DFT results

free pair of neutral nickel and tantalum atoms, lowest electronic state found, relative to the separate atoms by scalar-relativistic r²SCAN (remark: not checked against measurements; lacks spin-orbit coupling, which matters here) → E<sub>int</sub> at R = 1 Å 131.4 eV, E<sub>int</sub> at R = 1.1 Å 77.40 eV, E<sub>int</sub> at R = 1.2 Å 45.09 eV, E<sub>int</sub> at R = 1.3 Å 25.67 eV, E<sub>int</sub> at R = 1.4 Å 13.88 eV, E<sub>int</sub> at R = 1.5 Å 6.836 eV
zinc-blende GaAs (space group F-43m), Be on Ga's site, charge -1, no free-carrier scattering, 1e20 defects/cm³ by PBEsol (partly with r²SCAN force constants) + T-matrix and Boltzmann transport (remark: the same calculation in r2SCAN missed its lab check on dopants that give free carriers; the defect's scattering is probably a little low) → lattice thermal conductivity κ<sub>L</sub> at 200 K 43.6 W m-1 K-1, lattice thermal conductivity κ<sub>L</sub> at 400 K 21.7 W m-1 K-1, lattice thermal conductivity κ<sub>L</sub> at 600 K 14.1 W m-1 K-1